With r2SCAN meta-GGA, we obtain for PdBa₂Li₇ (space group R3m) a volume of 28.0 Å³/atom.

Calculations on CoK₂H₅ (space group P4/mmm) with r2SCAN meta-GGA yield a volume of 14.1 Å³/atom.